DFT results

PBEsol+DMFT predicts that NiCu<sub>2</sub>Al<sub>4</sub> (I4/mmm) has a largest persistent d-electron local moment in the paramagnet of 0.021 Bohr magnetons, a maximum equal-time d-shell moment of 0.925 Bohr magnetons and a mass enhancement m*/m of 1.036.
PBEsol+DMFT gives Mo<sub>2</sub>VN<sub>3</sub> (Amm2) a largest persistent d-electron local moment in the paramagnet of 0.112 Bohr magnetons, a maximum equal-time d-shell moment of 1.683 Bohr magnetons and a mass enhancement m*/m of 1.147.
PBEsol+DMFT predicts that YMnRuP<sub>2</sub> (I-4m2) has a largest persistent d-electron local moment in the paramagnet of 0.379 Bohr magnetons, a maximum equal-time d-shell moment of 1.923 Bohr magnetons and a mass enhancement m*/m of 1.300.
PBEsol+DMFT gives Nb<sub>3</sub>WB<sub>4</sub> (Cm) a largest persistent d-electron local moment in the paramagnet of 0.062 Bohr magnetons, a maximum equal-time d-shell moment of 1.679 Bohr magnetons and a mass enhancement m*/m of 1.049.
PBEsol+DMFT predicts that Ta5Fe (P4/mmm) (+2.4% biaxial strain in the (100) plane, other dimensions held) has a largest persistent d-electron local moment in the paramagnet of 0.547 Bohr magnetons, a maximum equal-time d-shell moment of 1.867 Bohr magnetons and a mass enhancement m*/m of 1.243.
PBEsol+DMFT predicts that HfVCS (P-6m2) (lattice parameters set to HfNbCS values) has a largest persistent d-electron local moment in the paramagnet of 0.578 Bohr magnetons, a maximum equal-time d-shell moment of 1.934 Bohr magnetons and a mass enhancement m*/m of 1.522.
PBEsol+DMFT predicts that Y<sub>3</sub>Co<sub>2</sub>Ga (P4/mmm) has a largest persistent d-electron local moment in the paramagnet of 0.612 Bohr magnetons, a maximum equal-time d-shell moment of 1.544 Bohr magnetons and a mass enhancement m*/m of 2.221.
PBEsol+DMFT predicts that Co2HfGa (P4/mmm) has a largest persistent d-electron local moment in the paramagnet of 0.181 Bohr magnetons, a maximum equal-time d-shell moment of 1.421 Bohr magnetons and a mass enhancement m*/m of 1.312.
PBEsol+DMFT gives Rh<sub>2</sub>CuAl<sub>9</sub> (P-3m1) a largest persistent d-electron local moment in the paramagnet of 0.044 Bohr magnetons, a maximum equal-time d-shell moment of 1.131 Bohr magnetons and a mass enhancement m*/m of 1.024.
PBEsol+DMFT predicts that LaPd<sub>2</sub>Pt<sub>2</sub>Ag (Imm2) has a largest persistent d-electron local moment in the paramagnet of 0.038 Bohr magnetons, a maximum equal-time d-shell moment of 0.755 Bohr magnetons and a mass enhancement m*/m of 1.026.
PBEsol+DMFT predicts that MnPb<sub>2</sub> (I4/mcm) ([110], [001] shear strain component = +4.5%) has a largest persistent d-electron local moment in the paramagnet of 3.614 Bohr magnetons and a maximum equal-time d-shell moment of 3.733 Bohr magnetons.
PBEsol+DMFT gives Hf<sub>2</sub>Ti<sub>2</sub>Al<sub>3</sub> (P6/mmm) a largest persistent d-electron local moment in the paramagnet of 0.142 Bohr magnetons, a maximum equal-time d-shell moment of 1.639 Bohr magnetons and a mass enhancement m*/m of 1.150.